Computed values

ordered Hf$_{0.5}$Zr$_{0.5}$F$_4$ in C2 was studied in r2SCAN, where its bulk modulus K equals 145 GPa.
Within PBEsol, perovskite CaNbO$_3$ is found to have a cell volume per atom of 12.1 Å^3/atom.
Within r2SCAN, YHf$_2$ZrN$_4$ in R$\bar{3}$m is found to have a cell volume per atom of 12.3 Å^3/atom.
Within r2SCAN, harmonic, Ti4Au4N3 in R-3m is found to have a lowest zone-centre optical mode frequency calculated with r2SCAN (negative if imaginary) of 36 cm-1, a largest vibrational wavenumber at the Brillouin-zone centre (r2SCAN, LO shift omitted) of 588 cm-1, a minimum r2SCAN phonon frequency at cell-doubling zone-boundary points (negative if imaginary) of 18 cm-1, a largest imaginary phonon frequency (r2SCAN, given as negative, 0 if none) of 0 cm-1, an upper limit of the r2SCAN phonon spectrum of 608 cm-1 and an average phonon frequency (r2SCAN) of 274 cm-1.
The (001) surface plane of TiCr$_2$B$_4$ in Immm was studied in r2SCAN, where its WF equals 3.88 eV.
Interstitial H in CaNb2O6 in Pbcn was studied in r2SCAN, against HSE06's band edges, where its donor energy level below the bottom of the conduction band equals 1.12 eV, its acceptor energy level E$_A$ measured from the top of the valence band equals 4.57 eV, its deepest defect level measured from the nearest band edge equals 1.12 eV and its ΔE$_{form}$(H_i, q = +1, E$_F$ = E$_{VBM}$) for a H$_2$ gas reservoir equals -2.45 eV.
Within a fit to the RPA's screening (on r2SCAN's bands), LiCuAl$_2$S$_4$ in I$\bar{4}$ is found to have a range-separation parameter μ of 1.25 Å⁻¹.
Ta$_6$V$_8$Ge$_3$C$_{10}$As$_3$ in Pm was studied in r2SCAN, where its E$_{form}$ equals -0.54 eV per atom.